Calculated properties

a-InGaZnO (In:Ga:Zn = 3:1:1), O atom (bonded to 3 In and 1 Ga; 3.64 Å from the defect) at an O vacancy holding two H (charge 0; as two H on metals; the missing O was bonded to 4 In; nearest metals In at 2.1 Å, In at 2.2 Å, In at 2.4 Å, In at 2.6 Å and In at 3.8 Å) by LAK on r²SCAN geometries (remark: such values missed their lab check; a learned potential made the glass; the structure isn't a minimum in HSE06) → quadrupole coupling C_Q of ¹⁷O 1.98 MHz
(101)-oriented SiO2 in the alpha-cristobalite phase with 4.9 surface Cl atoms per nm², etch step (*O)3SiCl + HF(g) + NH3(g) → (*O)2SiClF + *OH + NH3(g) (HF breaking the Si-O back bond, with NH3 as the proton's relay), cell area 1.63 nm² by transition-state theory on RPBE//r²SCAN+rVV10 (remark: r2SCAN+rVV10 missed its lab check on barriers) → log10 of the rate constant of crossing the barrier in s⁻¹ (from the adsorbed state, 25 °C) -5.7